First-principles data

formula	system	theory	remark	activation barrier from the adsorbed reactant [eV]
dissociation of SiI2OH* into SiIOH* and I* on Si-terminated hexagonal MoSi2(10-11)	-	optB88-vdW//rev-vdW-DF2	the same calculation in rev-vdW-DF2 missed its lab check; the barrier may be too low, as DFT didn't follow the whole path	0.13
decomposition of adsorbed IrO(hfac) to adsorbed IrO and adsorbed hfac on Ir(100)	hfac: hexafluoroacetylacetonate	r2SCAN+rVV10//rev-vdW-DF2	the same calculation in rev-vdW-DF2 missed its lab check; the saddle is mainly another motion than the bond's breaking	0.52